Simulation summary

Ca2Pd4SnSi3 (P-4m2) by LDA => DOS within ~0.4 eV of E_F 0.475 states/eV per atom
LaRh4Ge2 (P4_2/mnm), Va_La× defect, supercell of 28 atoms by GGA-PBEsol => DOS within ~0.4 eV of E_F 0.690 states/eV per atom
TaMo4CN4 (P3m1) by GGA-PBEsol => DOS within ~0.4 eV of E_F 0.393 states/eV per atom, isotropic shear modulus μ (Hill approximation) 215.6 GPa, VRH-averaged elastic modulus E 542.4 GPa, elastic stiffness c11 670.3 GPa, elastic stiffness c12 181.7 GPa, elastic stiffness c13 217.5 GPa
Ca3Ni2Ga3 (P2_1/m) by WC => DOS within ~0.4 eV of E_F 0.637 states/eV per atom